Simulation summary

[HSE06 ΔSCF on r2SCAN+rVV10 geometries] amorphous SiO2 with 4.1 OH per nm², C atom (in a molecule with no bond to the surface; bonded to 2 C and S) of intact adsorbed PhSH, coverage 0.69 per nm² (remark: not checked against measurements; one small patch, and a learned potential made the glass; the surface is metastable, as it has a lower form): core-level C 1s binding-energy shift (relative to C bonded to 2 C and S in gaseous PhSH) = -0.57 eV
[PBEsol ΔSCF on r2SCAN+rVV10 geometries] bare (110)-oriented molybdenum surface, C atom (bonded to 3 H and Hf, and to 3 Mo of the surface) of intact adsorbed HfCp2Me2, θ = 0.89 nm⁻² (remark: not checked against measurements; partly dissociated, with a bond stretched by over 18%; at best metastable, as a reacted form is lower): core-level C 1s binding-energy shift (relative to C bonded to 3 H and Hf in gaseous HfCp2Me2, after adding the adsorbate-free surface's work function) = 1.18 eV
[DFT (r2SCAN)] low-density amorphous InGaZnO4 (5.24 g/cm³), O atom (neighbours Ga at 1.81 Å (which has 2 O), Zn at 1.95 Å (4 O), Zn at 1.96 Å (4 O); 2.84 Å from the defect) at an O vacancy holding one H (charge -1; as H on metal; the missing O was bonded to 2 Ga and 1 Zn; nearest metals Ga at 1.7 Å, Ga at 1.8 Å, Zn at 3.1 Å, Zn at 3.3 Å and In at 3.4 Å) (remark: not checked against measurements; a learned potential made the glass; metals trap two of the electrons, and in HSE06 such forms are almost never as stable as charge +1; without the cell's charged background, about 0.2 eV higher per unit of positive charge; with the core hole its sign may differ): initial-state O 1s binding-energy shift (relative to its element's mean in the defect-free film) = -0.34 eV, initial-state O 1s binding-energy shift (relative to the same atom without the defect) = 0.60 eV
[DFT (r2SCAN)] copper dialuminide (I4/mcm), Na solute, Δμ_i ≤ 0 and vacancy E_f ≥ 0 as the only bounds on the rich limits, no limits from other compounds (remark: this method missed its lab check; this route is in doubt): equilibrium activation energy of diffusion by Al vacancies, from its most stable site (Cu-rich) = 1.64 eV, equilibrium activation energy of diffusion by Al vacancies, from its most stable site (Al-rich) = 1.88 eV
[optB88-vdW//rev-vdW-DF2] C2H5* fragmentation step giving CH3* + CH2* on an Ru(0001) slab (remark: the same calculation in rev-vdW-DF2 missed its lab check): activation barrier from the adsorbed reactant = 0.99 eV
[RPBE-D3//r2SCAN+rVV10] NF3 on amorphous HfO2 with 6.7 OH/nm², undissociated, 0.84 molecules/nm² (remark: not checked against measurements; one small patch, and a learned potential made the glass): adsorption energy (negative if bound) = -0.20 eV
[PBEsol on HSE06 geometries] diamond cubic Si (Fd-3m), C on Si's site next to interstitial C, charge 0, spin 1, about D2d symmetry, nucleus: Si with 4 Si at 2.34 to 2.36 Å, 3.95 Å from the atom with the most spin, mean of 4 alike: net spin on the atom (in its Voronoi cell) = 0.002 electrons
[PBEsol ΔSCF on r2SCAN geometries] sapphire (aluminum(III) oxide), Ge_{Al}–O_{i} pair, charge -1, atom: Ge with 7 O at 1.86 to 2.27 Å, part of the defect (remark: such values missed their lab check): core-level Ge 2p binding-energy shift (relative to Ge on Al's site at charge +1) = -0.98 eV
[ωB97M(2) with measured sublimation enthalpies and rev-vdW-DF2's formation energy of the solid] reaction Al(CH3CH(CH2)CH3)3(g) + Ti(C6H6)2(g) → TiAl(s) + 21/8 CH3C(CH2)CH3(g) + 9/2 CH3CCH(g) (remark: the same calculation in ωB97M-V missed its lab check): reaction enthalpy at 298 K = 8.31 eV
[RPBE on r2SCAN+rVV10 geometries] one Cd atom on free-standing pristine monolayer 1H-WS2 (remark: not checked against measurements): barrier to pass through the sheet from where it lands = 9.70 eV